Calculated properties

BiSb3SeTe5, neutral Te vacancy (site 2 of 5) in a sheet, 20-atom cell / DFT (PBEsol) / thickness excluding van der Waals radii 7.430 Å / average outward movement of the atoms coordinating the defect site -0.149 Å / greatest distance moved by any host atom 0.380 Å
YBr₃ (yttrium(III) bromide), neutral Br vacancy in a sheet, supercell size: 32 atoms / DFT (r2SCAN) (remark: doubtful: the cell's symmetry or starting geometry may have kept it from a lower structure) / thickness excluding van der Waals radii 3.551 Å / average outward movement of the atoms coordinating the defect site 0.483 Å / greatest distance moved by any host atom 0.504 Å
Hf₂ZrS₂Se₄, neutral S antisite on the Se site (next to 2 Hf and 1 Zr) in a sheet, supercell size: 27 atoms / DFT (r2SCAN) / thickness excluding van der Waals radii 3.168 Å / average outward movement of the atoms coordinating the defect site -0.017 Å / greatest distance moved by any host atom 0.023 Å
PH4Br (P4/nmm), sheet, 3 layers / HSE06+D3 / thickness excluding van der Waals radii 13.02 Å / mean interlayer d-spacing 4.302 Å
Mn₂GeI₆, neutral Mn antisite on the Ge site in a sheet, supercell size: 36 atoms / DFT (r2SCAN) (remark: not the ground state) / thickness excluding van der Waals radii 3.342 Å / average outward movement of the atoms coordinating the defect site -0.077 Å / greatest distance moved by any host atom 0.079 Å
HBiSe₂O₆ (Cc, No. 9), 2D sheet, 3 layers thick / HSE06+D3 / thickness excluding van der Waals radii 19.74 Å / mean interlayer d-spacing 7.369 Å
HfNbSn₂S₈, neutral Hf antisite on the Sn site (site 1 of 2) in a sheet, supercell size: 36 atoms / DFT (r2SCAN) / thickness excluding van der Waals radii 3.105 Å / average outward movement of the atoms coordinating the defect site -0.021 Å / greatest distance moved by any host atom 0.071 Å
LaOAt, neutral O vacancy in a sheet, supercell size: 24 atoms / DFT (r2SCAN) / thickness excluding van der Waals radii 6.413 Å / average outward movement of the atoms coordinating the defect site 0.060 Å / greatest distance moved by any host atom 0.060 Å